Calculated properties

S on As's site with added H near the interface of Al2O3 on As-terminated In0.5Ga0.5As(001), 4.0 Å into the In0.5Ga0.5As from interface 1, the upper As-terminated (001) face of In0.5Ga0.5As against Al2O3
functional: HISS
remark: one site in one model; one charge is only metastable; the same calculation in HSE06 missed its lab check
(+1/0) charge transition level above the VBM of In0.5Ga0.5As: -0.32 eV